{"compound": "Zr2Nb2CN", "space_group": "No. 156", "method": "MS1", "density of states within about 0.2 eV of the Fermi level [states/eV per atom]": 0.654}
{"compound": "Ir4Cd3Si", "space_group": "No. 139", "method": "PBEsol", "remark": "without LO-TO splitting", "highest zone-center phonon [cm⁻¹]": 264}
{"compound": "Ag4Zn2SnSiO8", "space_group": "No. 1", "system": "-0.8% isotropic strain within the (100) plane", "method": "HSE06", "lattice constant a [Å]": 5.625, "lattice constant b [Å]": 5.634, "lattice constant c [Å]": 7.122, "density [g/cm³]": 6.159, "mean distance to the nearest neighbour [Å]": 1.954, "shortest distance from Sn to its first shell of neighbours [Å]": 1.944}
{"compound": "Sb6SeS5", "space_group": "No. 1", "method": "r2SCAN+D3(BJ)", "volume [Å³ per atom]": 27}
{"compound": "SrSiS3", "space_group": "No. 221", "method": "r2SCAN", "formation energy [eV per atom]": -1.0}
{"compound": "MnRhCoSi", "space_group": "No. 216", "system": "-2% isotropic strain within the (001) plane", "method": "MACE-MPA-0 (machine-learned potential)", "energy relative to the unstrained cell [meV/atom]": 4.852, "mean in-plane stress, positive in tension [GPa]": -2.882}
{"compound": "AlBiTe", "space_group": "No. 62", "method": "PET-OMat-S (machine-learned potential)", "remark": "doubtful: it relaxed to a cell whose proportions differ from the given one's by over 8%", "bulk modulus [GPa]": 20}
{"compound": "YClAt2", "space_group": "No. 160", "method": "r2SCAN+rVV10", "volume [Å³ per atom]": 36}
{"compound": "Cd2Hg2SSe2Te", "space_group": "No. 38", "method": "Stillinger-Weber (force field)", "remark": "without LO-TO splitting", "highest zone-center phonon [cm⁻¹]": 333}
{"compound": "Zr3W", "space_group": "No. 71", "method": "r2SCAN", "density [g/cm³]": 8.983, "mean distance to the nearest neighbour [Å]": 2.837, "lattice constant a [Å]": 3.433, "lattice constant b [Å]": 4.929, "lattice constant c [Å]": 9.996, "mean distance from the Zr site to its 14 nearest neighbours [Å]": 3.236}
{"compound": "Ir3RuS8", "space_group": "No. 148", "method": "SevenNet-0 (machine-learned potential)", "bulk modulus [GPa]": 139}
{"compound": "Sn3Si4C2Ge5", "space_group": "No. 160", "method": "PET-OMAD-S (machine-learned potential)", "shear modulus (Hill average) [GPa]": 34.25, "Young's modulus (Hill average) [GPa]": 89.41, "elastic constant C11 [GPa]": 114.2, "elastic constant C12 [GPa]": 52.28, "elastic constant C13 [GPa]": 49.86, "elastic constant C33 [GPa]": 163.6}
{"compound": "Hf3ZrS4Se4", "space_group": "No. 164", "system": "lattice parameters set to Hf3TiS4Se4 values", "method": "LDA", "density of states within about 0.4 eV of the Fermi level [states/eV per atom]": 0.143}
{"compound": "Cr2Ir2Co2GaSi", "space_group": "P-4m2", "method": "PBEsol", "remark": "without LO-TO splitting", "highest zone-center phonon [cm⁻¹]": 345}
{"compound": "Hf3TaAl2C2", "space_group": "No. 164", "system": "P-3m1 ordering, 17% unlike pairs", "method": "LDA", "density of states within about 0.4 eV of the Fermi level [states/eV per atom]": 0.321}
{"compound": "C4H16Cl4FeN2", "space_group": "No. 14", "system": "under 2 GPa pressure", "method": "rVV10", "largest spin moment on one atom [μB]": 3.341}